Computed values

Ru(CH3NC(CH3)NCH2)(Me-amd) adsorbed on Al/Ru-terminated RuAl(110), Me-amd: N,N'-dimethylacetamidinate | rev-vdW-DF2 | minimum adsorbate–surface Ru–Al distance: 2.29 Å | nearest-neighbor distance from adsorbate Ru to surface Ru: 2.94 Å | minimum adsorbate–surface C–Ru distance: 2.18 Å | minimum adsorbate–surface N–Ru distance: 2.07 Å | longest ruthenium-nitrogen bond length in the adsorbate: 2.10 Å | longest carbon-nitrogen bond length in the adsorbate: 1.47 Å